Simulation summary

We ran r²SCAN on AlGa₂InSb₄ (I4̄) and found that its lattice parameter along the a axis is 6.255 Å, its length of lattice vector c is 12.47 Å, its volumetric mass density is 5.228 g cm⁻³ and its mean nearest-neighbor separation is 2.681 Å. In experiments on NbB2 (P6/mmm), a = 3.089, c = 3.303 Å (AlB2 type (C32), ideal composition, X-ray diffraction) and the density is 6.97 g/cm³ (hexagonal). When AlB2-type NbB₂ (P6/mmm) is calculated with r²SCAN, the lattice parameter along the a axis is 3.103 Å, the length of lattice vector c is 3.322 Å, the volumetric mass density is 6.867 g cm⁻³ and the mean nearest-neighbor separation is 2.009 Å. Measurements on unstrained AgCl (Fm-3m) find a = 5.549 Å (298 K). Measurements on unstrained AgCl (cerargyrite, Fm-3m) find a density of 5.56 g/cm³ (given as specific gravity). When rock-salt AgCl (Fm-3m) (+1.6% uniaxial strain along [111]) is calculated with r²SCAN, the lattice parameter along the a axis is 5.549 Å, the volumetric mass density is 5.575 g cm⁻³, the mean nearest-neighbor separation is 2.774 Å, the minimum distance from Cl to its nearest neighbors is 2.774 Å, the longest Cl bond length in the first coordination shell is 2.774 Å and the average lateral strain is -0.715 %. When Ag₃AsSe₄ (P4̄3m) is calculated with r²SCAN, the lattice parameter along the a axis is 5.938 Å, the volumetric mass density is 5.666 g cm⁻³, the mean nearest-neighbor separation is 2.485 Å, the minimum distance from As to its nearest neighbors is 2.394 Å and the longest As bond length in the first coordination shell is 2.394 Å.